## CuNaSe in P4/nmm, No. 129, under uniaxial strain of -1% in the [110] direction
PBEsol results
remark: without LO-TO splitting
highest Γ-point phonon frequency: 197 1/cm

## hexagonal diamond Si in P63/mmc, +1% biaxial strain in the (10-10) plane
spline MEAM (force field) results
lowest zone-centre optic mode frequency (negative when imaginary): 166.1 1/cm

## ordered InP0.2As0.4Sb0.4 in R3m, No. 160
PET-OMat-S (machine-learned potential) results
Hill-averaged shear modulus GH: 20.40 GPa
modulus of elasticity (Hill average): 52.87 GPa
C11: 73.81 GPa
C12: 28.62 GPa
C13: 25.18 GPa
C33: 83.16 GPa

## Co2PtNi2 in R3m
SevenNet-l3i5 (machine-learned potential) results
remark: without LO-TO splitting
highest Γ-point phonon frequency: 373 1/cm

## BaAl2PbO6 in P4/mmm, at 1.5 GPa
r2SCAN results
a: 3.844 Å
lattice constant c: 7.480 Å
D_calc: 7.430 g cm⁻³
mean NN distance: 2.039 Å
average of the 12 shortest interatomic distances from the Ba site: 2.766 Å

## In2Al2PSbAs2 in C2
PBE results
heat of formation: -0.3 eV per atom

## Au2Se4SnZn in Ama2, No. 40
PBEsol results
D_calc: 7.218 g cm⁻³
mean NN distance: 2.486 Å
a: 8.388 Å
b-axis lattice constant: 8.344 Å
lattice constant c: 11.75 Å

## Li2TaOsSe6 in R3
MACE-MPA-0 (machine-learned potential) results
volume: 21 Å^3/atom

## Al2In2N5Y in Cm, No. 8, +2% [010] uniaxial strain, lateral dimensions fixed
PBE results
electron band mass: 0.22 m0

## zincblende Si0.5Ge0.5, biaxially strained by +1.5% in the (001) plane
PBE0@PBE results
computed minimum direct energy gap: 2.818 eV

## Ge2Pb5Si5 in P3m1, No. 156, at 4 gigapascals
LDA results
a: 3.721 Å
lattice constant c: 24.39 Å
D_calc: 7.501 g cm⁻³
mean NN distance: 2.519 Å
min. Pb–1NN distance: 2.613 Å
longest center-to-vertex distance in the Pb coordination polyhedron: 3.222 Å

## AuCs2I6In in P4/mmm, No. 123
PBEsol results
a: 5.824 Å
lattice constant c: 11.75 Å
D_calc: 5.578 g cm⁻³
mean NN distance: 3.140 Å